Calculated properties

* Rh10SiGe5 (Pm): HSE06 density of states within about 0.4 eV of the Fermi level 0.377 states/eV per atom, energy of mixing from Rh5Si3 and Rh5Ge3 in the Pbam structure 6.457 meV/atom